Simulation summary

GeSiN2S (space group C2, No. 5) by r²SCAN+rVV10 -> energy above competing phases 68 meV/atom, cohesive energy 5.04 eV/atom
FeCrO4 (iron(II) chromate) (space group I41md, No. 109) by r²SCAN+U -> volume 9.7 Å³/atom
Pt2Sn (space group I4/mmm, No. 139) by r²SCAN+rVV10 -> energy of formation -0.39 eV/atom
Zr2Mn5Sn3 (space group P3m1, No. 156) by r2SCAN -> energy of formation -0.16 eV/atom
TlGaSe2 (thallium gallium diselenide) (space group I4/mcm, No. 140) by HSE06 -> theoretical least direct gap 0.93 eV, theoretical band gap with spin-orbit coupling 0.73 eV; vs experiment: TlGaSe2 (C2/c): band gap 1.93 eV
Ni2Pd5Cu4Au (space group P-3m1) by r2SCAN -> energy of formation -0.07 eV/atom
Hf2Mn4Ga3C3 (space group Cmcm, No. 63), double counting: fixed, bands: r2scan, kelvin: 600 by r²SCAN+DMFT at 600 K with a fixed double counting -> magnetic ions' share of the states at the poorer edge of the gap by DMFT, taken as 0 if there is no gap or a wide band sets it 0.00 %
rocksalt lithium bromide (space group Fm-3m, No. 225) by r2SCAN -> relative energy of the zinc-blende form -4 meV per atom
Cr2Se3 (dichromium triselenide) (space group P-31c, No. 163), (2-1-12) face by r2SCAN -> work function 5.28 eV
Rb2TlBi2F10 (space group Pmmm) by r2SCAN -> bulk modulus 64 GPa
Ni2TeS2 (space group P-1, No. 2) by r²SCAN+rVV10 -> volume 17.9 Å³/atom
Mn2CuGa (space group Fm-3m, No. 225), (211) face by r2SCAN -> work function 4.40 eV
CaLa3Mn2TiNbO12 (space group P21, No. 4) by r²SCAN+U -> net moment 0.00 μB/atom
Ni2VGe (space group P63/mmc, No. 194), (10-10) face by r2SCAN -> work function 4.99 eV
Zn2CrS4 (space group P21/m, No. 11) by r²SCAN+rVV10 (remark: the magnetic order is undecided) -> net moment 0.43 μB/atom
TaPtCu (space group Pnma, No. 62) by r2SCAN -> volume 14.9 Å³/atom